HSE06-D3(BJ)//r2SCAN+rVV10 with a CCSD(T) cluster correction run on hydroxylated (101) face of α-cristobalite (SiO2) bearing 4.9 Q³ silanols per nm², etch step (*NH)(*O)2SiF + H2O(g) → (*NH)(*O)SiF(OH) + *OH (H2O breaking the Si-O back bond; NH in place of one of the site's O neighbours), 1.63 nm² surface cell (remark: r2SCAN+rVV10 missed its lab check on barriers; a higher saddle may lie on the way) finished: activation barrier (from the adsorbed state) = 1.99 eV, transition-state energy (relative to the separated reactants) = 1.35 eV, reverse barrier = 1.27 eV
r2SCAN+rVV10 run on otherwise H-passivated Si(001)-2×1 surface, reaction SiH3CH3(g) → SiH2CH3* + H* (dissociative adsorption) at the two atoms of one dimer (bare Si and bare Si), 2.36 nm² surface cell (remark: this method missed its lab check on barriers) finished: activation barrier (from the adsorbed state) = 0.22 eV, transition-state energy (relative to the separated reactants) = -0.25 eV, reverse barrier = 2.17 eV